Computed values

- diamond cubic Si [Fd-3m], He migration by the interstitial mechanism, path: the lowest for long-range travel, charge 0: hybrid DFT (HSE06) (remark: the same calculation in r2SCAN missed its lab check) lowest principal value of the saddle's elastic dipole less the ground state's orientation average (positive if it expands the crystal) -2.8 eV, middle principal value of the saddle's elastic dipole less the ground state's orientation average (positive if it expands the crystal) 3.2 eV, highest principal value of the saddle's elastic dipole less the ground state's orientation average (positive if it expands the crystal) 3.2 eV
- baddeleyite-type hafnia, Mn<sub>i</sub> diffusion, path: the lowest for long-range travel along one line, charge +2: hybrid DFT (HSE06) (remark: a change of spin could lower the barrier; the supercell may bias an open shell's anisotropy; not checked against measurements) lowest principal value of the saddle's elastic dipole less the ground state's orientation average (positive if it expands the crystal) 0.8 eV, middle principal value of the saddle's elastic dipole less the ground state's orientation average (positive if it expands the crystal) 8.1 eV, highest principal value of the saddle's elastic dipole less the ground state's orientation average (positive if it expands the crystal) 18.7 eV
- 3C-SiC [F-43m], As migration by the interstitial mechanism, path: the lowest for long-range travel, charge +1: hybrid DFT (HSE06) (remark: a change of spin could lower the barrier; a rival form or path lies close; not checked against measurements) lowest principal value of the saddle's elastic dipole less the ground state's orientation average (positive if it expands the crystal) -21.4 eV, middle principal value of the saddle's elastic dipole less the ground state's orientation average (positive if it expands the crystal) -16.8 eV, highest principal value of the saddle's elastic dipole less the ground state's orientation average (positive if it expands the crystal) 11.4 eV
- monoclinic ZrO2 [P21/c], Hf migration by the interstitial mechanism, path: the lowest for long-range travel along one line, charge +4: DFT (r2SCAN) (remark: a rival form or path lies close; not checked against measurements) lowest principal value of the saddle's elastic dipole less the ground state's orientation average (positive if it expands the crystal) -5.9 eV, middle principal value of the saddle's elastic dipole less the ground state's orientation average (positive if it expands the crystal) 9.8 eV, highest principal value of the saddle's elastic dipole less the ground state's orientation average (positive if it expands the crystal) 18.9 eV
- zinc blende Si<sub>0.5</sub>Ge<sub>0.5</sub>, Cr<sub>i</sub> diffusion, an ordered alloy, path: the lowest for long-range travel, charge +1: DFT (PBEsol) (remark: a rival form or path lies close; not checked against measurements) lowest principal value of the saddle's elastic dipole less the ground state's orientation average (positive if it expands the crystal) 1.4 eV, middle principal value of the saddle's elastic dipole less the ground state's orientation average (positive if it expands the crystal) 3.8 eV, highest principal value of the saddle's elastic dipole less the ground state's orientation average (positive if it expands the crystal) 3.8 eV
- wurtzite AlN [P63mc], B migration by the vacancy mechanism, path: the lowest for long-range travel within one plane, on Al's site, paired with a vacancy of Al, charge -3: hybrid DFT (HSE06) (remark: a rival form or path lies close; not checked against measurements) lowest principal value of the saddle's elastic dipole less the ground state's orientation average (positive if it expands the crystal) -9.3 eV, middle principal value of the saddle's elastic dipole less the ground state's orientation average (positive if it expands the crystal) 3.0 eV, highest principal value of the saddle's elastic dipole less the ground state's orientation average (positive if it expands the crystal) 8.2 eV
- Mo [Im-3m], F migration by the interstitial mechanism, path: the lowest for long-range travel: DFT (PBEsol) (remark: this method missed its lab check) lowest principal value of the saddle's elastic dipole less the ground state's orientation average (positive if it expands the crystal) -6.4 eV, middle principal value of the saddle's elastic dipole less the ground state's orientation average (positive if it expands the crystal) 1.2 eV, highest principal value of the saddle's elastic dipole less the ground state's orientation average (positive if it expands the crystal) 5.5 eV
- α-quartz SiO2 [P3221], Cu migration by the interstitial mechanism, path: the lowest for long-range travel along one line, charge +1: hybrid DFT (HSE06) (remark: not a true saddle in this method; not checked against measurements) lowest principal value of the saddle's elastic dipole less the ground state's orientation average (positive if it expands the crystal) -1.4 eV, middle principal value of the saddle's elastic dipole less the ground state's orientation average (positive if it expands the crystal) 0.1 eV, highest principal value of the saddle's elastic dipole less the ground state's orientation average (positive if it expands the crystal) 1.7 eV
- ordered Hf<sub>0.5</sub>Zr<sub>0.5</sub>O<sub>2</sub> [Pc], W<sub>i</sub> diffusion, an ordered alloy, path: the lowest for long-range travel along one line, charge +2: DFT (PBEsol) (remark: a rival form or path lies close; not checked against measurements) lowest principal value of the saddle's elastic dipole less the ground state's orientation average (positive if it expands the crystal) -26.7 eV, middle principal value of the saddle's elastic dipole less the ground state's orientation average (positive if it expands the crystal) 0.4 eV, highest principal value of the saddle's elastic dipole less the ground state's orientation average (positive if it expands the crystal) 10.1 eV
- MnP-type nickel monosilicide [Pnma], diffusion of Ni-site W via Ni vacancies, path: the lowest for long-range travel along one line: DFT (PBEsol) (remark: a rival form or path lies close; not checked against measurements) lowest principal value of the saddle's elastic dipole less the ground state's orientation average (positive if it expands the crystal) -17.1 eV, middle principal value of the saddle's elastic dipole less the ground state's orientation average (positive if it expands the crystal) -3.5 eV, highest principal value of the saddle's elastic dipole less the ground state's orientation average (positive if it expands the crystal) 15.5 eV
- GaN (gallium(III) nitride), W<sub>i</sub> diffusion, path: the lowest for long-range travel within one plane, charge +2: DFT (r2SCAN) (remark: a rival form or path lies close; the supercell may bias an open shell's anisotropy; not checked against measurements) lowest principal value of the saddle's elastic dipole less the ground state's orientation average (positive if it expands the crystal) -10.1 eV, middle principal value of the saddle's elastic dipole less the ground state's orientation average (positive if it expands the crystal) 3.3 eV, highest principal value of the saddle's elastic dipole less the ground state's orientation average (positive if it expands the crystal) 8.7 eV
- theta-tantalum mononitride [P-6m2], diffusion of Ta-site Mn via Ta vacancies, path: the lowest for long-range travel within one plane: DFT (PBEsol) (remark: not checked against measurements) lowest principal value of the saddle's elastic dipole less the ground state's orientation average (positive if it expands the crystal) 0.1 eV, middle principal value of the saddle's elastic dipole less the ground state's orientation average (positive if it expands the crystal) 2.4 eV, highest principal value of the saddle's elastic dipole less the ground state's orientation average (positive if it expands the crystal) 16.4 eV
- β-silicon nitride [P6<sub>3</sub>/m], Hf<sub>i</sub> diffusion, path: the lowest for long-range travel along one line, charge +2: DFT (r2SCAN) (remark: the supercell may bias an open shell's anisotropy; not checked against measurements) lowest principal value of the saddle's elastic dipole less the ground state's orientation average (positive if it expands the crystal) -6.5 eV, middle principal value of the saddle's elastic dipole less the ground state's orientation average (positive if it expands the crystal) -2.4 eV, highest principal value of the saddle's elastic dipole less the ground state's orientation average (positive if it expands the crystal) 6.2 eV
- CdTe (cadmium telluride), H<sub>i</sub> diffusion, path: the lowest for long-range travel, charge +1: DFT (r2SCAN) (remark: not checked against measurements) lowest principal value of the saddle's elastic dipole less the ground state's orientation average (positive if it expands the crystal) -6.2 eV, middle principal value of the saddle's elastic dipole less the ground state's orientation average (positive if it expands the crystal) -1.4 eV, highest principal value of the saddle's elastic dipole less the ground state's orientation average (positive if it expands the crystal) -1.0 eV
- sapphire (aluminum oxide), Zr<sub>i</sub> diffusion, path: the lowest for long-range travel along one line, charge +2: DFT (r2SCAN) (remark: a rival form or path lies close; not checked against measurements) lowest principal value of the saddle's elastic dipole less the ground state's orientation average (positive if it expands the crystal) -2.0 eV, middle principal value of the saddle's elastic dipole less the ground state's orientation average (positive if it expands the crystal) 1.5 eV, highest principal value of the saddle's elastic dipole less the ground state's orientation average (positive if it expands the crystal) 9.4 eV
- Al (aluminum), diffusion of Al-site Ag via Al vacancies, path: the lowest for long-range travel: RPBE (remark: the same calculation in PBEsol missed its lab check) lowest principal value of the saddle's elastic dipole less the ground state's orientation average (positive if it expands the crystal) -0.1 eV, middle principal value of the saddle's elastic dipole less the ground state's orientation average (positive if it expands the crystal) 0.9 eV, highest principal value of the saddle's elastic dipole less the ground state's orientation average (positive if it expands the crystal) 4.3 eV
- alpha-Ti [P63/mmc], Au migration by the vacancy mechanism, path: the lowest for long-range travel within one plane, on Ti's site, paired with a vacancy of Ti: DFT (PBEsol) (remark: a rival form or path lies close; this method missed its lab check) lowest principal value of the saddle's elastic dipole less the ground state's orientation average (positive if it expands the crystal) -3.9 eV, middle principal value of the saddle's elastic dipole less the ground state's orientation average (positive if it expands the crystal) -1.6 eV, highest principal value of the saddle's elastic dipole less the ground state's orientation average (positive if it expands the crystal) 7.4 eV
- anatase titania [I4<sub>1</sub>/amd], Mg<sub>i</sub> diffusion, path: the lowest for long-range travel, charge +2: DFT (PBEsol) (remark: not checked against measurements) lowest principal value of the saddle's elastic dipole less the ground state's orientation average (positive if it expands the crystal) -8.1 eV, middle principal value of the saddle's elastic dipole less the ground state's orientation average (positive if it expands the crystal) 4.0 eV, highest principal value of the saddle's elastic dipole less the ground state's orientation average (positive if it expands the crystal) 6.9 eV
- TiN (titanium mononitride), He<sub>i</sub> diffusion, path: the lowest for long-range travel: RPBE (remark: not checked against measurements) lowest principal value of the saddle's elastic dipole less the ground state's orientation average (positive if it expands the crystal) -8.2 eV, middle principal value of the saddle's elastic dipole less the ground state's orientation average (positive if it expands the crystal) 6.2 eV, highest principal value of the saddle's elastic dipole less the ground state's orientation average (positive if it expands the crystal) 13.4 eV
- c-boron nitride, Mg<sub>i</sub> diffusion, path: the lowest for long-range travel, charge +2: DFT (r2SCAN) (remark: not checked against measurements) lowest principal value of the saddle's elastic dipole less the ground state's orientation average (positive if it expands the crystal) -19.6 eV, middle principal value of the saddle's elastic dipole less the ground state's orientation average (positive if it expands the crystal) 23.0 eV, highest principal value of the saddle's elastic dipole less the ground state's orientation average (positive if it expands the crystal) 23.0 eV
- rhombohedral LAO, B<sub>i</sub> diffusion, path: the lowest for long-range travel within one plane, charge +3: DFT (PBEsol) (remark: rough, as the host's stress is far from linear; a rival form or path lies close; depends on the cell's size; not checked against measurements) lowest principal value of the saddle's elastic dipole less the ground state's orientation average (positive if it expands the crystal) -14.9 eV, middle principal value of the saddle's elastic dipole less the ground state's orientation average (positive if it expands the crystal) 3.7 eV, highest principal value of the saddle's elastic dipole less the ground state's orientation average (positive if it expands the crystal) 26.2 eV
- cubic yttria, diffusion of Y-site Al via Y vacancies, path: the lowest for long-range travel, charge -3: hybrid DFT (HSE06) (remark: a rival form or path lies close; not checked against measurements) lowest principal value of the saddle's elastic dipole less the ground state's orientation average (positive if it expands the crystal) -5.0 eV, middle principal value of the saddle's elastic dipole less the ground state's orientation average (positive if it expands the crystal) 13.1 eV, highest principal value of the saddle's elastic dipole less the ground state's orientation average (positive if it expands the crystal) 15.8 eV
- beta-Ga2O3 [C2/m], Cl migration by the interstitial mechanism, path: the lowest for long-range travel along one line, charge -1: DFT (PBEsol) (remark: a rival form or path lies close; not checked against measurements) lowest principal value of the saddle's elastic dipole less the ground state's orientation average (positive if it expands the crystal) -3.7 eV, middle principal value of the saddle's elastic dipole less the ground state's orientation average (positive if it expands the crystal) -1.4 eV, highest principal value of the saddle's elastic dipole less the ground state's orientation average (positive if it expands the crystal) 6.1 eV
- rock-salt TiC [Fm-3m], O migration by the interstitial mechanism, path: the lowest for long-range travel: DFT (r2SCAN) (remark: not checked against measurements) lowest principal value of the saddle's elastic dipole less the ground state's orientation average (positive if it expands the crystal) 0.7 eV, middle principal value of the saddle's elastic dipole less the ground state's orientation average (positive if it expands the crystal) 6.7 eV, highest principal value of the saddle's elastic dipole less the ground state's orientation average (positive if it expands the crystal) 6.7 eV